Simulation summary

[optB88-vdW//rev-vdW-DF2] the reaction AlH3(N(CH3)3)* → AlH3* + N(CH3)3* on Ni(111) (remark: this method puts whole depositions too far uphill): reaction energy at infinite separation of the adsorbed species = 0.70 eV
[r²SCAN+rVV10//rev-vdW-DF2] dissociation of adsorbed OCHC(O)O into adsorbed OC(O)CO and H on Cu(111) (remark: not checked against measurements): reaction energy at infinite separation of the adsorbed species = 0.48 eV
[r²SCAN+rVV10//rev-vdW-DF2] dissociation of adsorbed Mo(C6H6) into adsorbed Mo and adsorbed C6H6 on the Si-terminated Mo3Si(110) surface (remark: this method puts whole depositions too far uphill): reaction energy at infinite separation of the adsorbed species = 1.96 eV
[optB88-vdW//rev-vdW-DF2] dissociation of adsorbed Ru(OH) into RuO* and H* on Al-terminated RuAl(100) (remark: this method puts whole depositions too far uphill): reaction energy at infinite separation of the adsorbed species = -0.09 eV
[optB88-vdW//rev-vdW-DF2] dissociation of adsorbed MoOCl4 into MoOCl3* and Cl* on Si-terminated Mo5Si3(110) (remark: this method puts whole depositions too far uphill; a bond is so stretched that an adsorbate may be little more than its pieces): reaction energy at infinite separation of the adsorbed species = -1.22 eV
[RPBE//rev-vdW-DF2] dissociation of adsorbed NbF3 into NbF2* and F* on Si-terminated NbSi2(10-12) (remark: this method puts whole depositions too far uphill; the surface itself rearranges): reaction energy at infinite separation of the adsorbed species = -0.20 eV
[rev-vdW-DF2//r²SCAN+rVV10] a-SiO2 (4.1 OH/nm²), reaction O-H* + SiMe3Cl → O-SiMe3* + HCl (SiMe3Cl = chlorotrimethylsilane), lateral cell area: 1.45 nm² (remark: not checked against measurements; one patch of a glass that a learned potential made; the slab has a lower form): reaction energy from the separated reactants to the adsorbed products = -0.58 eV, overall reaction energy, separated reactants to separated products = -0.27 eV, gaseous product desorption energy = 0.32 eV
[ωB97M-V//r²SCAN+rVV10] amorphous HfO2 with 6.7 OH per nm², etch step *Hf + *OH + HF(g) → *Hf-F + H2O(g) (HF turning OH into H2O), 1.19 nm² cell (remark: not checked against measurements; one patch of a glass that a learned potential made; other bonds change too): overall reaction energy, separated reactants to separated products = -0.55 eV, energy of the adsorbed products relative to the separated reactants, before desorption = -1.49 eV
[rev-vdW-DF2] the reaction Co(CO)(NO)* → Co(CO)* + NO* on Co/Si-terminated CoSi2(110) (remark: this method puts whole depositions too far uphill): reaction energy at infinite separation of the adsorbed species = -0.97 eV
[RPBE//r²SCAN+rVV10] clean (0001) surface of ruthenium, reaction Hf(OtBu)4 → Hf(OtBu)3* + OtBu* (Hf(OtBu)4 = tetrakis(tert-butoxo)hafnium), lateral cell area: 1.57 nm² (remark: not checked against measurements): reaction energy to the adsorbed products relative to the separated reactants (annealed surface) = 1.57 eV
[ωB97M-V//r²SCAN+rVV10] silicon (100) surface, 2×1 dimer reconstruction, with one hydrogen atom on each dimer atom, reaction Si-H* + Si2H6 → Si-SiH3* + SiH4, lateral cell area: 1.18 nm² (remark: not checked against measurements): reaction energy from the separated reactants to the adsorbed products = -0.55 eV, overall reaction energy, separated reactants to separated products = -0.33 eV, gaseous product desorption energy = 0.22 eV
[rev-vdW-DF2 on r²SCAN+rVV10 geometries] amorphous hydrogenated silicon nitride (SiN:H) with 20 atomic percent hydrogen (simulation cell Si44N62H26), reaction Si-H + HF → Si-F + H2 of one molecule with one Si-H bond, lowest located in a site search for this bond type (remark: the same calculation in r2SCAN+rVV10 missed its lab check on reaction energies; the glass is a bond-switching model): reaction energy ΔE (from the isolated molecule and bare glass, byproduct released as gas, negative if favorable) = -1.56 eV